First-principles data

Q: What does DFT (r2SCAN) give for diffusion of the Ni vacancy along the coincidence interface of Pnma NiSi(010) with Ta-terminated WC-type TaN(0001) (matched at 5:19 surface cells, rotated by 7.4°, TaN strained by 3.5% and -3%) (remark: this method missed its lab check; an idealized interface)?
A: The energy of the defect at the boundary minus that of the same defect in bulk NiSi is -1.10 eV.

Task: estimate the DFT (r2SCAN) result for diffusion of the pair of substitutional C and a vacancy on Si sites along the (110) twin boundary in MnP-type NiSi (remark: not checked against measurements).
Answer: energy of the defect at the boundary minus that of the same defect in bulk NiSi -1.69 eV